Crystal & Symmetry & System & Functional & Result \\
\hline
Pt1 Y2 Zn1 & #123 & (110) slab, film 5.0 angstroms in thickness & r²SCAN & work function Φ 3.33 eV \\
Mo1 Se2 Te2 W1 & #156 & - & rev-vdW-DF2 & lattice parameter along the a axis 3.418 Å; unit cell dimension c 27.13 Å \\